At the DFT-r2SCAN level, LiCa₂Pd₃ (#166) (spin-orbit: if heavy) shows a phonon-limited resistivity at room temperature along the most conductive direction (r2SCAN, with any spin-orbit correction) of 9.99 uOhm cm, a resistivity along the most resistive direction divided by that along the least resistive (r²SCAN, any spin-orbit correction included) of 1.44, a phonon contribution to the resistivity at 77 K from Ziman's formula with the r2SCAN functional and any spin-orbit coupling (SOC) correction of 1.97 uOhm cm, a phonon-limited TCR at room temperature (r2SCAN, including any SOC correction) of 0.359 % per K, a τ_Drude(300 K) of 22.6 fs and a r2SCAN plasma frequency of 4.42 eV.
At the DFT-r2SCAN level, Co₂Be₁₁ (#217) (spin-orbit: if heavy) shows a phonon-limited resistivity at room temperature along the most conductive direction (r2SCAN, with any spin-orbit correction) of 33.83 uOhm cm, a resistivity along the most resistive direction divided by that along the least resistive (r²SCAN, any spin-orbit correction included) of 1.00, a phonon contribution to the resistivity at 77 K from Ziman's formula with the r2SCAN functional and any spin-orbit coupling (SOC) correction of 2.53 uOhm cm, a phonon-limited TCR at room temperature of 0.461 % per K, an electron transport relaxation time τ_tr at room temperature (Drude model, r2SCAN, incl. any SOC correction) of 11.1 fs and a bare plasma frequency from the r2SCAN functional, after any correction for spin-orbit effects of 3.61 eV.
At the DFT-r2SCAN level, Sc₄AlN₄ (#139) (spin-orbit: if heavy) shows a phonon-limited resistivity at room temperature along the most conductive direction (r2SCAN, with any spin-orbit correction) of 32.17 uOhm cm, a resistivity along the most resistive direction divided by that along the least resistive (r²SCAN, any spin-orbit correction included) of 1.20, a phonon-limited electrical resistivity at 77 K from the Ziman formula of 3.30 uOhm cm, a phonon-limited TCR at room temperature (r2SCAN, including any SOC correction) of 0.428 % per K, an electron transport relaxation time τ_tr at room temperature (Drude model, r2SCAN, incl. any SOC correction) of 10.8 fs and a bare plasma frequency from the r2SCAN functional, after any correction for spin-orbit effects of 3.64 eV.
According to DFT-r2SCAN, Zr₂B₂C (#194) (spin-orbit: if heavy) has a phonon-limited resistivity at room temperature along the most conductive direction (r2SCAN, with any spin-orbit correction) of 7.73 uOhm cm, a resistivity along the most resistive direction divided by that along the least resistive (r²SCAN, any spin-orbit correction included) of 1.43, a phonon contribution to the resistivity at 77 K from Ziman's formula with the r2SCAN functional and any spin-orbit coupling (SOC) correction of 0.48 uOhm cm, a phonon-limited TCR at room temperature of 0.517 % per K, an electron transport relaxation time τ_tr at room temperature (Drude model, r2SCAN, incl. any SOC correction) of 36.9 fs and a bare plasma frequency from the r2SCAN functional, after any correction for spin-orbit effects of 3.70 eV.
At the DFT-r2SCAN level, Be₁₆BC₇ (#123) shows a phonon-limited resistivity at room temperature along the most conductive direction (r2SCAN, with any spin-orbit correction) of 32.37 uOhm cm.
At the DFT-r2SCAN level, C54-TiSi₂ (spin-orbit: if heavy) shows a phonon-limited resistivity at room temperature along the most conductive direction (r2SCAN, with any spin-orbit correction) of 10.33 uOhm cm, a resistivity along the most resistive direction divided by that along the least resistive (r²SCAN, any spin-orbit correction included) of 1.13, a phonon contribution to the resistivity at 77 K from Ziman's formula with the r2SCAN functional and any spin-orbit coupling (SOC) correction of 0.73 uOhm cm, a phonon-limited TCR at room temperature (r2SCAN, including any SOC correction) of 0.424 % per K, an electron transport relaxation time τ_tr at room temperature (Drude model, r2SCAN, incl. any SOC correction) of 15.5 fs and a bare plasma frequency from the r2SCAN functional, after any correction for spin-orbit effects of 5.32 eV.
At the DFT-r2SCAN level, Cu3SeS2 (Imm2) (spin-orbit: if heavy) shows a phonon-limited resistivity at room temperature along the most conductive direction (r2SCAN, with any spin-orbit correction) of 19.43 uOhm cm, a resistivity along the most resistive direction divided by that along the least resistive (r²SCAN, any spin-orbit correction included) of 1.41, a phonon-limited electrical resistivity at 77 K from the Ziman formula of 3.87 uOhm cm, a phonon-limited TCR at room temperature (r2SCAN, including any SOC correction) of 0.363 % per K, an electron transport relaxation time τ_tr at room temperature (Drude model, r2SCAN, incl. any SOC correction) of 8.0 fs and a bare plasma frequency from the r2SCAN functional, after any correction for spin-orbit effects of 5.27 eV.
According to DFT-r2SCAN, Nb₃P (#82) has a phonon-limited resistivity at room temperature along the most conductive direction (r2SCAN, with any spin-orbit correction) of 232.31 uOhm cm.